crystal & space group & functional & magnetic moment [μB/atom] & measured \\
\hline
LiAlVO$_4$ & Imma & PBE+U & 0.0 & - \\
Co & Fm-3m & DFT-PBE & 1.7 & saturation moment per atom 1.7 μB (fcc, bulk phase value) \\
NiBi2PbO6 & R3 & PBEsol0 & 0.2 & - \\
Co$_2$Au$_3$In$_3$ & P3m1 & r2SCAN+rVV10 & 0.4 & - \\